{"formula": "Ga2Al3BAs6", "sg": "Cm", "case": "+1.2% biaxial strain in the (010) plane", "xc": "LAK", "harmonic mean of the directional hole effective masses [m0]": 0.220}
{"formula": "KF2H", "sg": "R-3m", "xc": "r²SCAN", "remark": "doubtful", "harmonic mean of the directional hole effective masses [m0]": 5.325}
{"formula": "C18H12", "sg": "C2/c", "case": "at 1 GPa", "xc": "rVV10", "harmonic mean of the directional hole effective masses [m0]": 1.678}
{"formula": "CoPbF4", "sg": "C2/m", "xc": "r²SCAN", "remark": "doubtful: two programs disagree under PBEsol", "harmonic mean of the directional hole effective masses [m0]": 4.260}
{"formula": "BiAg2SbS2Cl4", "sg": "Amm2", "xc": "PBEsol+D3(BJ)", "harmonic mean of the directional hole effective masses [m0]": 0.800}
{"formula": "LaSO", "sg": "Cmce", "case": "-1.2% biaxial strain in the (010) plane", "xc": "PBEsol+D3(BJ)", "remark": "doubtful", "harmonic mean of the directional hole effective masses [m0]": 0.933}
{"formula": "LiBiO2", "sg": "P21/m", "xc": "EV93", "remark": "doubtful", "harmonic mean of the directional hole effective masses [m0]": 1.522}
{"formula": "HgK4P2", "sg": "R-3m", "case": "(11-20) in-plane biaxial strain of +1%", "xc": "GGA-PBEsol", "remark": "doubtful", "harmonic mean of the directional hole effective masses [m0]": 2.264}
{"formula": "C3H12AlN", "sg": "R3m", "case": "at p = 1 GPa", "xc": "MGGAC", "remark": "doubtful", "harmonic mean of the directional hole effective masses [m0]": 2.896}
{"formula": "Cd2Pb2Se3Te", "sg": "P3m1", "xc": "TASK", "harmonic mean of the directional hole effective masses [m0]": 0.417, "median optical transition energy [eV]": 5.362}
{"formula": "zircon-type VLuO4", "sg": "I41/amd", "case": "uniaxially strained by -1% along [110]", "xc": "GGA-PBEsol", "remark": "doubtful", "harmonic mean of the directional hole effective masses [m0]": 6.778}
{"formula": "ZrAl2BaO6", "sg": "P21/c", "case": "(001) in-plane biaxial strain of -1.2%", "xc": "r²SCAN", "harmonic mean of the directional hole effective masses [m0]": 1.489, "strain energy Es [meV per atom]": 2.506, "average of the two in-plane principal stresses (tension taken as positive) [GPa]": -2.295}
{"formula": "C20H12F2N4O4", "sg": "Cc", "xc": "rVV10", "remark": "doubtful: the cells may differ in a second way, such as a distortion that only some of them made, so their differences needn't come from the stated change", "harmonic mean of the directional hole effective masses [m0]": 7.412}
{"formula": "TeSO4", "sg": "C2/c", "case": "at p = 4 GPa", "xc": "rev-vdW-DF2", "remark": "doubtful", "harmonic mean of the directional hole effective masses [m0]": 2.664}
{"formula": "C8H6BrN3O2", "sg": "P-1", "xc": "rVV10", "harmonic mean of the directional hole effective masses [m0]": 2.308}
{"formula": "AlSc2N3", "sg": "Cm", "case": "lattice parameters set to In2AlN3 values", "xc": "GGA-PBEsol", "harmonic mean of the directional hole effective masses [m0]": 2.764}
{"formula": "LaAlWO6", "sg": "P312", "xc": "GGA-PBEsol", "remark": "doubtful", "harmonic mean of the directional hole effective masses [m0]": 1.690}
{"formula": "Si2H4O2SSe", "sg": "Pc", "xc": "r2SCAN+D3(BJ)", "harmonic mean of the directional hole effective masses [m0]": 2.645}
{"formula": "MgMnSe2", "sg": "P-4m2", "case": "-1% biaxial strain in the (001) plane", "xc": "AM05", "harmonic mean of the directional hole effective masses [m0]": 0.407, "maximum spin magnetic moment on a single atom [Bohr magnetons]": 4.452}
{"formula": "15R-ZnS", "sg": "R3m", "case": "+4.5% biaxial strain in the (0001) plane", "xc": "DFT-LDA", "harmonic mean of the directional hole effective masses [m0]": 0.391, "strain energy Es [meV per atom]": 36.27, "average of the two in-plane principal stresses (tension taken as positive) [GPa]": 6.397, "experiment": "unstrained ZnS (phase not stated): hole mass 0.58 m_e (300 K, zincblende and wurtzite not distinguished)"}
{"formula": "PdCaO3", "sg": "P63mc", "xc": "r²SCAN", "harmonic mean of the directional hole effective masses [m0]": 2.061}
{"formula": "SrMg2P2O8", "sg": "P-3", "xc": "r²SCAN", "remark": "doubtful", "harmonic mean of the directional hole effective masses [m0]": 4.843}
{"formula": "ZnCdGeSe4", "sg": "I-4", "case": "(001) in-plane biaxial strain of -1.5%", "xc": "PBEsol+D3", "remark": "doubtful", "harmonic mean of the directional hole effective masses [m0]": 0.565}
{"formula": "AlO", "sg": "Imm2", "case": "(010) in-plane biaxial strain of -1%", "xc": "LAK", "harmonic mean of the directional hole effective masses [m0]": 1.385, "strain energy Es [meV per atom]": 2.654, "average of the two in-plane principal stresses (tension taken as positive) [GPa]": -2.665}